r2SCAN+U predicts that MnLu$_2$BaO$_5$(011) in Pnma, #62 has a surface energy σ of 1.11 J m-2.

DFT (r2SCAN) gives LiBO$_2$(01$\bar{1}$2) in R$\bar{3}$m, #166 a surface energy σ of 0.14 J m-2.

DFT (r2SCAN) predicts that TiNi$_7$Li$_3$O$_{11}$(312) in Cm, #8 has a surface energy σ of 0.93 J m-2.

r2SCAN+rVV10 predicts that B$_2$AsP(01$\bar{1}$8) in R3m, #160 has a surface energy σ of 1.99 J m-2.

DFT (r2SCAN) predicts that SnThNSeI(102) in P4/nmm, #129 has a surface energy σ of 0.51 J m-2.

r2SCAN+rVV10 gives PbIn$_2$CdP$_4$(100) in I$\bar{4}$, #82 (remark: may be polar) a surface energy σ of 0.87 J m-2.

r2SCAN+rVV10 predicts that ZnSi$_2$S(01$\bar{1}$5) in R3m, #160 (remark: may be polar) has a surface energy σ of 1.26 J m-2.

DFT (r2SCAN) predicts that Nb$_2$TiInO$_6$(0001) in P6$_3$/mcm, #193 has a surface energy σ of 0.29 J m-2.

r2SCAN+rVV10 predicts that the (20-21) surface of NF3 in P-3 (remark: perhaps lowered by a distortion) has a surface energy σ of 0.06 J m-2.

r2SCAN+rVV10 gives the (101) surface of SiPF7 in P1 a surface energy σ of 0.09 J m-2.

DFT (r2SCAN) gives Be$_7$SiN$_6$(113) in P4$_2$/nnm, #134 a surface energy σ of 0.83 J m-2.

r2SCAN+rVV10 predicts that Be$_5$LiNOF$_{12}$(20$\bar{1}$) in P1, #1 (remark: may be polar) has a surface energy σ of 0.51 J m-2.